Simulation summary

crystal	space group	system	method	remark	result
monoclinic ZrCo₃Ge₂Si₂	Pm	-	PBEsol	-	energy of formation -0.39 eV/atom
MnCoAl	I4mm	-	PBEsol	-	density 6.728 g/cm³; mean distance to the nearest neighbour 2.421 Å; lattice constant a 2.798 Å; lattice constant c 8.883 Å; mean distance from the Al site to its 14 nearest neighbours 2.648 Å
SbCl5	P21/c	at 2 GPa	r²SCAN+D4	doubtful	mean electron mass 2.52 m_e
hexagonal Cu₂GaFeO₄	P6̄m2	shear strain of +1.5% between the [11̄00] and [0001] directions	HSE06	-	net moment 0.62 μB/atom
rhombohedral GeSi₇	R3̄m	(0001) biaxial strain, ε = +1.6%	SevenNet-l3i5 (machine-learned potential)	-	energy relative to the unstrained cell 4.191 meV/atom; mean in-plane stress, positive in tension 1.744 GPa
P2Se5	C2/m	-	LDA	doubtful: it includes the strain energy of another functional's geometry	energy of formation 0.00 eV/atom
orthorhombic CoCu₃	Cmmm	-	PET-OMat-S (machine-learned potential)	-	energy of formation 0.12 eV/atom
monoclinic CrSb₃Se₆S₂	C2/m	-	rev-vdW-DF2	-	volume 24.7 Å³/atom
tetragonal Y₂NiZn	P4/mmm	-	r²SCAN-L	-	energy of formation -0.38 eV/atom
CaCrF6	R-3m	-	r²SCAN	-	net moment 0.25 μB/atom
monoclinic SnZnSeTe	P2₁/m	-	LDA	-	hole mass (harmonic mean over directions) 0.445 m_e
Zn6SSe2Te3	Pm	-	LDA	-	hole mass (harmonic mean over directions) 0.195 m_e
tetragonal CO₂ (carbon dioxide)	P4₂/mnm	at p = 6 GPa	r²SCAN	doubtful: it includes the strain energy of another functional's geometry	enthalpy relative to the Cmce structure -0.970 meV/atom
tetragonal Ti₂NbGe₂	P4/mbm	-	MACE-MPA-0 (machine-learned potential)	-	lowest optical phonon at the zone centre (negative if imaginary) 108.6 cm⁻¹
Cd7MgS7Se	R3m	-	SevenNet-l3i5 (machine-learned potential)	-	elastic constant C44 13.67 GPa; Poisson's ratio (Hill average) 0.363; longitudinal speed of sound in a polycrystal 4.061 km/s; transverse speed of sound in a polycrystal 1.884 km/s; elastic Debye temperature 212.4 K
rhombohedral Na₂InBiI₆	R3	(0001) biaxial strain, ε = +1%	PBEsol	-	hole mass (harmonic mean over directions) 0.388 m_e; energy relative to the unstrained cell 0.307 meV/atom; mean in-plane stress, positive in tension 0.141 GPa
triclinic C₇H₅NS₅	P1̄	-0.5% uniaxial strain parallel to [100]	r²SCAN+D4	doubtful	hole mass (harmonic mean over directions) 1.716 m_e
monoclinic Cu₄SnPbS₄Se₂	Cm	-	r²SCAN	-	mean distance from the Sn site to its 4 nearest neighbours 2.525 Å
orthorhombic ZnSiBiSb	I2₁2₁2₁	-	MACE-MPA-0 (machine-learned potential)	-	shear modulus (Hill average) 15.08 GPa; Young's modulus (Hill average) 40.88 GPa; Poisson's ratio (Hill average) 0.355; longitudinal speed of sound in a polycrystal 3.366 km/s; transverse speed of sound in a polycrystal 1.595 km/s; elastic Debye temperature 172.5 K
HfZrCu2Ga2	P-6m2	P-6m2 order with 50% unlike pairs	PBEsol	-	density of states within about 0.4 eV of the Fermi level 0.647 states/eV per atom
hexagonal ZrNbGaC	P6̄m2	-	HSEsol	-	density of states within about 0.2 eV of the Fermi level 0.261 states/eV per atom
cubic Hf₄BN₃	Pm3̄m	-	r²SCAN	-	volume 12.0 Å³/atom
Rb3K2LiBi2	R-3m	-	PET-OMat-S+D3(BJ) (machine-learned potential)	-	elastic constant C44 3.38 GPa; Poisson's ratio (Hill average) 0.287
Ti6IrBi	Pm-3	-	r²SCAN+SOC	-	volume 16.9 Å³/atom
trigonal LaLiCdAs₂	P3m1	(0001) biaxial strain, ε = -0.75%	LDA	-	hole mass (harmonic mean over directions) 0.226 m_e
MnFeCo3Ni3	C2/m	-	r²SCAN	doubtful	bulk modulus 184 GPa
monoclinic Co₄PdPt₃	Cm	-	MS-B86bl	-	net moment 1.19 μB/atom
tetragonal Zr₅Ru₄In	P4/mmm	+2.4% uniaxial strain parallel to [100]	HSE06	doubtful	density of states within about 0.2 eV of the Fermi level 0.200 states/eV per atom
monoclinic HfZr₂TiTe₈	P2/m	-	LDA	doubtful: it includes the strain energy of another functional's geometry	energy of formation -0.83 eV/atom
TlMnOSe	P4/nmm	-	HSE06	-	calculated band gap 0.00 eV
orthorhombic Ti₅Sn	Cmmm	-	PBEsol	-	shear modulus (Hill average) 53.92 GPa; Young's modulus (Hill average) 140.6 GPa; Poisson's ratio (Hill average) 0.304; longitudinal speed of sound in a polycrystal 5.767 km/s; transverse speed of sound in a polycrystal 3.063 km/s; elastic Debye temperature 394.5 K
1T-germanium(IV) sulfide	-	-	HSE06+D3(BJ)	-	calculated smallest direct gap 2.098 eV